Simulation summary

formula, system, functional, remark, result
"SiOCH model surface of methylated a-SiO2 (2.8 Si-CH3/nm², 1.4 OH/nm²)", "reaction OH* + PhPO3H2 → C6H6O3P* + H2O (PhPO3H2 = phenylphosphonic acid), 1.45 nm² cell, gas at 10 Pa", transition-state theory on r²SCAN+rVV10, this method missed its lab check on sticking probabilities; a higher saddle may lie on the way; one patch of a glass that a learned potential made; the slab may have a lower form, "base-10 logarithm of the per-site net rate in s⁻¹ at 150 °C, assuming no competing reactions 0.9; base-10 logarithm of the per-site net rate in s⁻¹ at 250 °C, assuming no competing reactions 1.0; base-10 logarithm of the per-site net rate in s⁻¹ at 350 °C, assuming no competing reactions 0.4; base-10 logarithm of the per-site net rate in s⁻¹ at 450 °C, assuming no competing reactions 0.0"
clean TiN (100) facet, "tricarbonyl(trimethylenemethane)ruthenium adsorbed on a full inhibitor layer of methanesulfonic acid (bound by MeSO3H → CH3SO3* + ½ H2; 5.6 per nm²), 1.78 nm² cell, gas at 10 Pa", transition-state theory on r²SCAN+rVV10, not checked against measurements; its electronic state is in doubt; with estimated vibrations, "log10 of the equilibrium fractional coverage of the molecular (non-dissociated) precursor state at 250 °C, ignoring its reactions -10.6"